vanadium(II) oxide in Pmmn, No. 59 was studied in r²SCAN+U, where its magnetization M equals 0.0 μB/atom.
Within DFT (r2SCAN), K4CaNp3O12 in Im-3m, No. 229 is found to have an average frequency weighted by the K partial VDOS of 119 cm⁻¹, an average frequency weighted by the Ca partial VDOS of 225 cm⁻¹, an average frequency weighted by the Np partial VDOS of 174 cm⁻¹ and an average frequency weighted by the O partial VDOS of 341 cm⁻¹.
Mg4P6N12Se in I-43m, No. 217 was studied in DFT (r2SCAN), where its elastic stiffness C11 equals 228 GPa, its elastic stiffness C12 equals 115 GPa and its elastic stiffness C44 equals 93.6 GPa.
Within DFT (r2SCAN), rock-salt GaN in Fm-3m (at 300 K) is found to have a median free path of the heat carriers of 22 nm, a median speed of heat-carrying phonons of 5.1 km s⁻¹ and a median heat-carrier lifetime of 4.3 ps.
Within r²SCAN+rVV10, CdInAsS in R3m, No. 160 (at 300 kelvin) is found to have a κL along a in a single 100 nm grain of 5.7 W m⁻¹ K⁻¹, a lattice thermal conductivity κL of an individual 100 nm crystallite along the b axis of 5.7 W m⁻¹ K⁻¹ and a lattice thermal conductivity along the c axis within a single 100 nm grain of 4.7 W m⁻¹ K⁻¹.
AgAuSe in Cmcm was studied in DFT (r2SCAN), where its band center of the strongest IR absorption equals 228 cm⁻¹, its integrated molar absorption coefficient of the strongest IR band equals 35.1 km/mol, its total infrared intensity equals 125 km/mol and its maximum polar-mode LO frequency ωLO equals 235 cm⁻¹.
Within DFT (r2SCAN), Suzuki-type Li6MgCl8 is found to have a highest phonon frequency ω_max of 399 cm⁻¹, a centroid of the phonon DOS of 194 cm⁻¹, an equivalent Debye temperature for the first phonon frequency moment of 372 K, a largest phonon DOS gap of 0 cm⁻¹, an E_ZPE of 36.0 meV per atom and a mass-specific isochoric heat capacity at 298 K of 0.988 J/(g K).
Within DFT (r2SCAN), Ba2VS3F2 in Pnma, No. 62 (at 600 kelvin) is found to have a phononic part of the thermal conductivity of 1.2 W m⁻¹ K⁻¹, an isotope-pure lattice thermal conductivity (LTC) of 1.2 W m⁻¹ K⁻¹, a lattice thermal conductivity κL for 100 nm grains of 0.98 W m⁻¹ K⁻¹, a lattice thermal diffusivity of 0.69 mm²/s, an isochoric heat capacity per unit volume of 1.75 MJ/(m³ K) and an anharmonic phonon line width in % of frequency (heat-capacity-weighted average) of 5.2.
Within r²SCAN+rVV10, ScPSe2S2 in P-1, No. 2 (at 600 kelvin) is found to have a 50% quantile of the κL-weighted phonon frequency distribution of 36 cm⁻¹ and a 90% quantile of the κL-weighted phonon frequency distribution of 104 cm⁻¹.
BaBi2O6 in P-31m, No. 162 was studied in DFT (r2SCAN), where its NN Bi–O separation equals 2.11 Å and its NN Ba–O separation equals 2.73 Å.
N-type conduction in SrYScTe4 in P2/m, No. 10 was studied in r²SCAN + SOC (remark: The undoped crystal's own electrons and holes change the coefficient by 10 μV/K or more up to 10¹⁸ per cm³ at 600 K and up to 10¹⁹ at 900 K, and the second set's often at heavier doping and lower temperature too. Those values hang on the gap, and on giving electrons and holes the same relaxation time. r2SCAN usually makes a gap too narrow. HSE06 gives these bands a gap of 0.73 eV), where its thermoelectric power (TEP) at 600 K with doping of 1e+18 per cubic centimetre equals -231 μV/K, its thermoelectric power (TEP) at 600 K with doping of 1e+19 per cubic centimetre equals -365 μV/K, its thermoelectric power (TEP) at 600 K with doping of 1e+20 per cubic centimetre equals -194 μV/K and its thermoelectric power (TEP) at 600 K with doping of 1e+21 per cubic centimetre equals -74 μV/K.
Within r²SCAN+U, Fe2BP3O12 in P63/m, No. 176 is found to have a mass-specific isochoric heat capacity at 298 K of 0.679 J/(g K).
β-Si3N4 in P63/m was studied in DFT (r2SCAN), where its specific heat capacity at 300 K equals 0.656 J/(g K).
MnAl2 in Cmcm was studied in DFT (PBEsol), where its resistivity ρ at 300 K equals 45 μΩ cm.
Within r²SCAN+rVV10, Ca4Bi2Te in I-42d, No. 122 (at 600 kelvin) is found to have a median free path of the heat carriers of 13 nm, a median speed of heat-carrying phonons of 1.9 km s⁻¹ and a median heat-carrier lifetime of 5.8 ps.
Within HSE06 + SOC, holes in Al4Sb3As in P-43m is found to have a maximum S²σ/τ at 300 K of 5.6 ×10¹⁰ W/(m K² s), a maximum S²σ/τ at 600 K of 18 ×10¹⁰ W/(m K² s) and a maximum S²σ/τ at 900 K of 40 ×10¹⁰ W/(m K² s).
N-type conduction in Mg3PN in P4/mbm, No. 127 was studied in HSE06 + SOC, where its thermoelectric power (TEP) at 900 K with doping of 1e+18 per cubic centimetre equals -593 μV/K, its thermoelectric power (TEP) at 900 K with doping of 1e+19 per cubic centimetre equals -396 μV/K, its thermoelectric power (TEP) at 900 K with doping of 1e+20 per cubic centimetre equals -214 μV/K and its thermoelectric power (TEP) at 900 K with doping of 1e+21 per cubic centimetre equals -88 μV/K.
Holes in GaAl3Sb4 in P-43m, No. 215 was studied in PBEsol on HSE06 bands + SOC, where its carrier drift mobility (300 K) equals 580 cm² V⁻¹ s⁻¹, its 300 K thermoelectric weighted mobility (μW) equals 240 cm² V⁻¹ s⁻¹, its carrier diffusion coefficient at 300 K equals 15 cm²/s, its momentum scattering time (300 K) equals 120 fs, its acoustic phonon contribution to resistivity (to the nearest 5%) equals 30 and its transport effective mass at 300 K equals 0.36 m_0.
Holes in RbYTe2 in P63/mmc was studied in HSE06 + SOC, where its thermoelectric power (TEP) at 900 K with doping of 1e+18 per cubic centimetre equals 578 μV/K, its thermoelectric power (TEP) at 900 K with doping of 1e+19 per cubic centimetre equals 381 μV/K, its thermoelectric power (TEP) at 900 K with doping of 1e+20 per cubic centimetre equals 191 μV/K and its thermoelectric power (TEP) at 900 K with doping of 1e+21 per cubic centimetre equals 73 μV/K.
In3AlP4 in P-43m was studied in DFT (r2SCAN), where its dimensionless Fröhlich hole–LO-phonon coupling strength equals 0.40 and its Fröhlich coupling constant αe equals 0.18.
Within DFT (r2SCAN), stannum indium sulfide in R3m, No. 160 is found to have a most intense Raman peak of 326 cm⁻¹, an area fraction of the most intense Raman line in per cent of 41, a Raman scattering efficiency S of the strongest mode of 880 ×10⁻⁹ per cm per sr, a Raman efficiency (total) of 2200 ×10⁻⁹ per cm per sr and a mean ε∞ of 6.51.
Within DFT (r2SCAN), Nb3Se4 in P63/m is found to have a 1D u_rms(Nb) at 0 K of 0.035 Å and a 1D u_rms(Se) at 0 K of 0.038 Å.
Holes in As2Se2S in R-3m, No. 166 was studied in HSE06 + SOC, where its thermoelectric power (TEP) at 600 K with doping of 1e+18 per cubic centimetre equals 651 μV/K, its thermoelectric power (TEP) at 600 K with doping of 1e+19 per cubic centimetre equals 454 μV/K, its thermoelectric power (TEP) at 600 K with doping of 1e+20 per cubic centimetre equals 265 μV/K and its thermoelectric power (TEP) at 600 K with doping of 1e+21 per cubic centimetre equals 103 μV/K.
Within r²SCAN+rVV10, ScSbTe3 in Pnma, No. 62 is found to have a highest phonon frequency ω_max of 258 cm⁻¹, a maximum longitudinal phonon frequency at the Gamma point of 258 cm⁻¹, a centroid of the phonon DOS of 115 cm⁻¹, an equivalent Debye temperature for the first phonon frequency moment of 221 K, a largest phonon DOS gap of 0 cm⁻¹ and an E_ZPE of 21.4 meV per atom.
Ca3HfZr2N6 in C2/m was studied in HSE06 + SOC, where its intrinsic Seebeck coefficient at 900 K equals -305 μV/K.
Within DFT (r2SCAN), RbLiF2 in C2/c is found to have a vibrational free energy at 50 K of 46 meV per atom, a vibrational free energy at 100 K of 43 meV per atom, a vibrational free energy at 200 K of 26 meV per atom, a vibrational free energy at 298 K of 0.0 meV per atom, a vibrational free energy at 600 K of -119 meV per atom and a vibrational free energy at 1000 K of -334 meV per atom.
Electrons in Ca3Mg2Cu2As4 in P-3m1 was studied in r²SCAN + SOC (remark: The undoped crystal's own electrons and holes change the coefficient by 10 μV/K or more up to 10¹⁸ per cm³ at 600 K and up to 10¹⁹ at 900 K, and the second set's often at heavier doping and lower temperature too. Those values, of which some even have their sign reversed, hang on the gap, and on giving electrons and holes the same relaxation time. r2SCAN usually makes a gap too narrow. HSE06 gives these bands a gap of 0.87 eV), where its maximum power factor per unit relaxation time (PF/τ) for Seebeck magnitudes ≥ 100 μV/K at 300 K equals 13 ×10¹⁰ W/(m K² s).
Within r²SCAN + SOC, electrons in monoclinic HfO2 in P21/c is found to have a thermoelectric power (TEP) at 300 K with doping of 1e+18 per cubic centimetre of -577 μV/K, a thermoelectric power (TEP) at 300 K with doping of 1e+19 per cubic centimetre of -380 μV/K, a thermoelectric power (TEP) at 300 K with doping of 1e+20 per cubic centimetre of -194 μV/K and a thermoelectric power (TEP) at 300 K with doping of 1e+21 per cubic centimetre of -67 μV/K.
Sr2GaSbS5 in Cmc21 was studied in DFT (r2SCAN), where its powder SHG coefficient equals 7.19 pm/V, its maximum SHG coefficient d for parallel pump and harmonic polarizations equals 9.90 pm/V and its Miller's rule coefficient Δ equals 0.047 pm/V.
Holes in Ba2DyBiO6 in Fm-3m, No. 225 was studied in r²SCAN + SOC, where its maximum S²σ/τ at 300 K equals 33 ×10¹⁰ W/(m K² s), its maximum S²σ/τ at 600 K equals 58 ×10¹⁰ W/(m K² s) and its maximum S²σ/τ at 900 K equals 72 ×10¹⁰ W/(m K² s).
Within DFT (r2SCAN), Na3Y(CO3)3 in Ama2, No. 40 is found to have an elastic stiffness C44 of 32.8 GPa, an elastic stiffness C55 of 30.1 GPa and an elastic stiffness C66 of 30.6 GPa.
LuYO2(O2) in Cm, No. 8 (at 300 kelvin) was studied in DFT (r2SCAN), where its lattice contribution to the thermal conductivity parallel to a equals 18 W m⁻¹ K⁻¹, its lattice thermal conductivity along the b axis equals 17 W m⁻¹ K⁻¹ and its κL along c equals 12 W m⁻¹ K⁻¹.